{"compound": "the reaction SiCl* → Cl* + Si* on Mo(110)", "method": "harmonic transition-state theory on optB88-vdW//rev-vdW-DF2", "remark": "the same calculation in rev-vdW-DF2 missed its lab check on barriers; the saddle is mainly another motion than the bond's breaking", "log10 k_fwd (s⁻¹) at 200 °C": 8.3, "log10 k_fwd (s⁻¹) at 300 °C": 9.0, "log10 k_fwd (s⁻¹) at 400 °C": 9.5, "log10 k_b (s⁻¹ per site, unit coverages) at 300 °C": 2.3}
{"compound": "the reaction CH2C(CH)OH* → CH2C(CH)O* + H* on Ru(0001)", "method": "harmonic transition-state theory on optB88-vdW//rev-vdW-DF2", "remark": "the same calculation in rev-vdW-DF2 missed its lab check on barriers", "log10 k_fwd (s⁻¹) at 200 °C": 7.3, "log10 k_fwd (s⁻¹) at 300 °C": 8.2, "log10 k_fwd (s⁻¹) at 400 °C": 8.9, "log10 k_b (s⁻¹ per site, unit coverages) at 300 °C": 5.1}